Sr2GeSe4 in Ama2 by at 0 K, r2SCAN+rVV10 -> maximum clamped Pockels coefficient r^S 4.54 pm/V, clamped Pockels figure of merit n³r maximised over direction 58.8 pm/V, max. n³r^S/ε (ε parallel to the field) 5.36 pm/V
WPO4N in #26 by at 0 K, r2SCAN -> maximum clamped Pockels coefficient r^S 19.03 pm/V, clamped Pockels figure of merit n³r maximised over direction 172.6 pm/V, max. n³r^S/ε (ε parallel to the field) 15.23 pm/V
CsOH in #156 by at 0 K, r2SCAN -> maximum clamped Pockels coefficient r^S 12.79 pm/V, maximum clamped electro-optic figure of merit n³r 48.6 pm/V, n³r^S/ε in the optimum orientation (ε ∥ applied field) 2.85 pm/V
r-BN by at 0 K, r2SCAN -> maximum clamped Pockels coefficient r^S 4.24 pm/V, maximum clamped electro-optic figure of merit n³r 38.2 pm/V, n³r^S/ε in the optimum orientation (ε ∥ applied field) 6.40 pm/V
BaCl2·2H2O in #14 by at 0 K, the Pockels tensor -> maximum clamped Pockels coefficient r^S 0.00 pm/V, max. n³r^S/ε (ε parallel to the field) 0.00 pm/V, clamped Pockels figure of merit n³r maximised over direction 0.0 pm/V
CaLa2S4 in I-42d by at 0 K, r2SCAN -> maximum clamped Pockels coefficient r^S 0.84 pm/V, max. n³r^S/ε (ε parallel to the field) 0.70 pm/V, clamped Pockels figure of merit n³r maximised over direction 14.3 pm/V
NaBaRhH6 in #216 by at 0 K, r2SCAN -> maximum clamped Pockels coefficient r^S 2.96 pm/V, n³r^S/ε in the optimum orientation (ε ∥ applied field) 2.08 pm/V, maximum clamped electro-optic figure of merit n³r 19.8 pm/V
LiIO3 in P63 by at 0 K, r2SCAN+rVV10 -> maximum clamped Pockels coefficient r^S 9.03 pm/V, maximum clamped electro-optic figure of merit n³r 57.4 pm/V, n³r^S/ε in the optimum orientation (ε ∥ applied field) 8.19 pm/V
NaI3Br3 in #1 by at 0 K, r2SCAN -> maximum clamped Pockels coefficient r^S 13.93 pm/V, maximum clamped electro-optic figure of merit n³r 108.7 pm/V, max. n³r^S/ε (ε parallel to the field) 20.77 pm/V
LiBaAgS2 in P3m1 by at 0 K, r2SCAN+rVV10 -> maximum clamped Pockels coefficient r^S 4.49 pm/V, maximum clamped electro-optic figure of merit n³r 55.3 pm/V, n³r^S/ε in the optimum orientation (ε ∥ applied field) 4.72 pm/V
AgAu3O6 in #7 by at 0 K, r2SCAN+rVV10 -> maximum clamped Pockels coefficient r^S 4.63 pm/V, maximum clamped electro-optic figure of merit n³r 85.8 pm/V, n³r^S/ε in the optimum orientation (ε ∥ applied field) 11.43 pm/V
LaMoN3 in #161 by at 0 K, r2SCAN -> maximum clamped Pockels coefficient r^S 17.88 pm/V, maximum clamped electro-optic figure of merit n³r 663.1 pm/V, n³r^S/ε in the optimum orientation (ε ∥ applied field) 15.77 pm/V
Na2ZnTiSe4 in #82 by at 0 K, r2SCAN+rVV10 -> maximum clamped Pockels coefficient r^S 7.06 pm/V, clamped Pockels figure of merit n³r maximised over direction 87.1 pm/V, max. n³r^S/ε (ε parallel to the field) 9.41 pm/V
SrTaO3F in Cmc21 by at 0 K, r2SCAN -> maximum clamped Pockels coefficient r^S 13.17 pm/V, clamped Pockels figure of merit n³r maximised over direction 91.3 pm/V, max. n³r^S/ε (ε parallel to the field) 5.40 pm/V
SrSn2Se4 in #40 by at 0 K, r2SCAN -> maximum clamped Pockels coefficient r^S 24.81 pm/V, maximum clamped electro-optic figure of merit n³r 424.1 pm/V, max. n³r^S/ε (ε parallel to the field) 24.78 pm/V
KSCN in Cm by at 0 K, r2SCAN -> maximum clamped Pockels coefficient r^S 1.44 pm/V, maximum clamped electro-optic figure of merit n³r 7.1 pm/V, n³r^S/ε in the optimum orientation (ε ∥ applied field) 1.35 pm/V
SrTiN2 in #129 by at 0 K, the Pockels tensor -> maximum clamped Pockels coefficient r^S 0.00 pm/V, n³r^S/ε in the optimum orientation (ε ∥ applied field) 0.00 pm/V, maximum clamped electro-optic figure of merit n³r 0.00 pm/V
Ca3Ga2TiO8 in Pc by at 0 K, r2SCAN -> maximum clamped Pockels coefficient r^S 14.40 pm/V, clamped Pockels figure of merit n³r maximised over direction 120.2 pm/V, max. n³r^S/ε (ε parallel to the field) 3.63 pm/V
RbAg3Nb4O12 in Pm by at 0 K, r2SCAN -> maximum clamped Pockels coefficient r^S 174.63 pm/V, clamped Pockels figure of merit n³r maximised over direction 2337.6 pm/V, max. n³r^S/ε (ε parallel to the field) 16.15 pm/V
LiBaIrH6 in F-43m by at 0 K, r2SCAN -> maximum clamped Pockels coefficient r^S 8.26 pm/V, maximum clamped electro-optic figure of merit n³r 62.5 pm/V, n³r^S/ε in the optimum orientation (ε ∥ applied field) 3.42 pm/V
Ba2Ga2H9F in #146 by at 0 K, PBE -> maximum clamped Pockels coefficient r^S 9.73 pm/V, maximum clamped electro-optic figure of merit n³r 71.9 pm/V, max. n³r^S/ε (ε parallel to the field) 3.35 pm/V
LiBeBN2 in #8 by at 0 K, r2SCAN -> maximum clamped Pockels coefficient r^S 5.40 pm/V, maximum clamped electro-optic figure of merit n³r 45.8 pm/V, n³r^S/ε in the optimum orientation (ε ∥ applied field) 6.84 pm/V
RbMoSbO6 in Ima2 by at 0 K, r2SCAN -> maximum clamped Pockels coefficient r^S 8.09 pm/V, clamped Pockels figure of merit n³r maximised over direction 61.8 pm/V, max. n³r^S/ε (ε parallel to the field) 4.05 pm/V
ilmenite-type ZnSnO3 in R-3 by at 0 K, the Pockels tensor -> maximum clamped Pockels coefficient r^S 0.00 pm/V, max. n³r^S/ε (ε parallel to the field) 0.00 pm/V, clamped Pockels figure of merit n³r maximised over direction 0.0 pm/V
Ba2(CN2)F2 in #42 by at 0 K, r2SCAN -> maximum clamped Pockels coefficient r^S 7.44 pm/V, clamped Pockels figure of merit n³r maximised over direction 46.3 pm/V, max. n³r^S/ε (ε parallel to the field) 5.62 pm/V
Tl2ZnI4 in #121 by at 0 K, r2SCAN+rVV10 -> maximum clamped Pockels coefficient r^S 6.21 pm/V, clamped Pockels figure of merit n³r maximised over direction 77.0 pm/V, max. n³r^S/ε (ε parallel to the field) 3.96 pm/V
Mg3TaON3 in #8 by at 0 K, r2SCAN+rVV10 -> maximum clamped Pockels coefficient r^S 158.90 pm/V, clamped Pockels figure of merit n³r maximised over direction 2975.5 pm/V, max. n³r^S/ε (ε parallel to the field) 21.79 pm/V
AgHgPS4 in #7 by at 0 K, r2SCAN -> maximum clamped Pockels coefficient r^S 7.94 pm/V, max. n³r^S/ε (ε parallel to the field) 10.95 pm/V, clamped Pockels figure of merit n³r maximised over direction 140.1 pm/V
SrLaGaO4 in #107 by at 0 K, r2SCAN -> maximum clamped Pockels coefficient r^S 3.19 pm/V, clamped Pockels figure of merit n³r maximised over direction 28.7 pm/V, max. n³r^S/ε (ε parallel to the field) 1.38 pm/V
Ag2Nb4O11 in R3c by at 0 K, r2SCAN -> maximum clamped Pockels coefficient r^S 49.91 pm/V, maximum clamped electro-optic figure of merit n³r 763.9 pm/V, n³r^S/ε in the optimum orientation (ε ∥ applied field) 12.00 pm/V
RbAsH2 in Pc by at 0 K, PBEsol -> maximum clamped Pockels coefficient r^S 12.12 pm/V, maximum clamped electro-optic figure of merit n³r 122.9 pm/V, max. n³r^S/ε (ε parallel to the field) 9.54 pm/V
K3VTe2S2 in Fmm2 by at 0 K, r2SCAN+rVV10 -> maximum clamped Pockels coefficient r^S 12.44 pm/V, maximum clamped electro-optic figure of merit n³r 151.0 pm/V, n³r^S/ε in the optimum orientation (ε ∥ applied field) 17.21 pm/V